Computed values

[r2SCAN+rVV10] hydroxylated monoclinic HfO2(001), with 7.6 bridging OH per nm², surface Hf atom (bonded to 6 O, and to O of the adsorbate; 1.1 Å below the adsorbate-free surface's top heavy atom) beside intact adsorbed H2O, coverage 0.95 per nm²: shortest Hf–O bond length = 1.98 angstrom, maximum bond distance r_max(Hf–O) = 2.25 angstrom, interatomic distance of the Hf-O bond (substrate to adsorbate) = 2.34 angstrom